{"compound": "bare Mo(110)", "system": "Hf atom (in C10H9ClHf; bonded to 10 C and Cl, and to 3 Mo of the surface) of reacted HfCp2Cl2 (split into C10H9ClHf (on Mo), H (on Mo) and Cl (on Mo)), coverage 0.89 per nm²", "method": "RPBE ΔSCF on r2SCAN+rVV10 geometries", "remark": "its lab check passed, but had no case like this; its calibration, in a metal, may not carry over; other products may be lower; less sure for a transition metal in a compound", "Fermi-referenced Hf 4f7/2 XPS binding energy calibrated to a single measured peak [eV]": 15.41}
{"compound": "the reaction BCl2* → BCl* + Cl* on Co(0001)", "method": "RPBE//rev-vdW-DF2", "remark": "the saddle has no imaginary mode on a rigid slab; the saddle is mainly another motion than the bond's breaking", "barrier height from the adsorbed reactant to the transition state [eV]": 0.03}
{"compound": "cubic indium(III) oxide", "system": "Ge substitutional on In, S6 site of the In sublattice, net charge +1, 1x10^20 defects per cm^3, ignoring scattering by free electrons and holes", "method": "r2SCAN + T-matrix and Boltzmann transport", "remark": "this method missed its lab check on dopants that give free carriers; the defect's scattering is probably a little low", "relative lowering of the 300 K lattice thermal conductivity [%]": 4.8, "added lattice thermal resistivity Δ(1/κ_L) at room temperature [m K/kW]": 3.7}
{"compound": "the gas-phase ion-pair formation e⁻ + GeCl2(OH2) → GeCl(OH2)⁺ + Cl⁻ + e⁻", "method": "B2GP-PLYP-D3(BJ)//ωB97X-D3(BJ)", "remark": "not checked against measurements", "E_th (thermochemical, 0 K) [eV]": 7.02}
{"compound": "N(Si)2 dangling-bond defect near the interfaces of Si3N4 with the polar faces of GaN", "system": "2.4 Å into the amorphous Si3N4 from interface 2, the N face, (000-1), of GaN against Si3N4, total charge 0, reaction: N-H + H′2 → N-H′ + HH′", "method": "r2SCAN meta-GGA", "remark": "one path at one site in one model; an end point may not be fully relaxed; the path dips below its start; not checked against measurements", "energy of the reaction's starting structure, taking the isolated uncharged passivated site plus H2 in vacuum as zero [eV]": 0.37}
{"compound": "Sn_Ga-H complex near the a-HfO2/a-InGa3Zn2O8 interface", "system": "1.4 Å deep in a-InGa3Zn2O8, measured from interface 1", "method": "r2SCAN meta-GGA", "remark": "one site in one model; the passivant doesn't stay bonded at the defect; this method missed its lab check", "O-H bond length, charge state +2 [Å]": 0.979, "harmonic O-H bond-stretching frequency, q = +2 [1/cm]": 3506, "O-H stretch wavenumber with anharmonic correction, charge +2 [1/cm]": 3274, "harmonic O-D stretch wavenumber at charge state +2 [1/cm]": 2552, "anharmonic O-D stretch wavenumber at charge state +2 [1/cm]": 2430}
{"compound": "Ia-3 In2O3 containing 1.9×10²¹ Nb atoms/cm³ in place of 6.25% of the In atoms", "system": "uncharged dopants in a regular array, each next to 6 oxygen atoms, r2SCAN lattice as before doping, point symmetry 2 at the dopant, SOC ignored", "method": "LAK on r2SCAN geometries", "remark": "not checked against measurements; another form is close in energy, and other methods may prefer it", "spin magnetic moment per dopant atom [Bohr magnetons]": 0.99, "spin magnetic moment at the Nb site [Bohr magnetons]": 0.74, "mag. moment on the atoms bonded to Nb [Bohr magnetons]": -0.01}
{"compound": "Al3Ni2", "space_group": "P-3m1, #164", "system": "random distribution of Al on the Ni sublattice, defect-to-lattice-site ratio 12.0:100, corresponding to 30% of the nickel positions", "method": "r2SCAN on PBEsol geometries", "remark": "many defects may have changed form on relaxing", "approx. Al share of PDOS(E_F) [%]": 31, "approx. Ni share of PDOS(E_F) [%]": 69}
{"compound": "gaseous Mo(CO)(CNMe)⁻", "system": "doublet, anion of: carbonyl(methyl isocyanide)molybdenum", "method": "ωB97M-V//ωB97X-D3(BJ)", "electronic energy difference E(quartet) − E(doublet) [eV]": 0.30}
{"compound": "F atom loss from gaseous CFClI to form CClI", "method": "CCSD(T)//ωB97X-D3(BJ)", "remark": "not checked against measurements", "ΔE_diss(0 K) [eV]": 4.16}
{"compound": "gas-phase reaction S(OEt)2 → SH(OEt) + MeCHO", "method": "CCSD(T)//PBE0-D3(BJ)", "remark": "not checked against measurements", "enthalpy of activation, ΔH‡, at T = 298 K for one step [kJ/mol]": 216.5}
{"compound": "elementary step SiCl2CH3* → CH3* + SiCl2* over the Si termination of hexagonal MoSi2(10-11)", "method": "r2SCAN+rVV10//rev-vdW-DF2", "remark": "not checked against measurements", "energy of reaction with all species adsorbed separately [eV]": -0.45}
{"compound": "the reaction cyclo[CH2CH2CH2CH2CH2CH2CHCH]* → cyclo[CH2CH2CH2CHCH2CH2CHCH]* + H* on Cu(111)", "method": "rev-vdW-DF2", "C–H distance in the transition state, breaking bond [Å]": 2.01, "magnitude of the TS imaginary frequency with the slab atoms held fixed [1/cm]": 492, "q_ads(TS), net Bader charge [e]": -0.20, "zero-point energy correction to the forward activation energy [eV]": -0.24}
{"compound": "Cl loss from SiCl2* to give SiCl* and Cl* on the Si-terminated (111) facet of C54-type TiSi2 already carrying 17.6 Si adatoms per nm²", "system": "slab area 1.36 × 10⁻¹⁴ cm² per cell", "method": "optB88-vdW//rev-vdW-DF2", "remark": "the same calculation in rev-vdW-DF2 missed its lab check on clean surfaces' barriers; the surface itself rearranges; the layer rearranges into a lower form than its reference; the layer has a lower arrangement that the search missed; the search may have missed a lower arrangement of the layer", "barrier height from the adsorbed reactant to the transition state [eV]": 0.91}
{"compound": "beta-silicon nitride", "system": "Zn substitutional on Si, spin-polarized, total moment 1 μB at charge state -1 and 0 μB at charge state -2", "method": "r2SCAN meta-GGA", "ΔQ (-1/-2) [amu^½ Å]": 0.93, "largest atomic displacement between the -1 and -2 charge states [Å]": 0.08}
{"compound": "diamond cubic Si", "space_group": "Fd-3m", "system": "interstitial F next to interstitial O, charge 0, spin 1/2, about Cs symmetry, nucleus: Si with 4 Si at 2.31 to 2.36 Å, 2.31 Å from the atom with the most spin, mean of 2 alike", "method": "DD-PBE0 on HSE06 geometries", "remark": "this charge is never the stable one", "integrated spin magnetization in the atom's Voronoi volume [electrons]": 0.025}